* Sr3Bi2Se6 in R-3m: r²SCAN+rVV10 volume 29.8 Å3/atom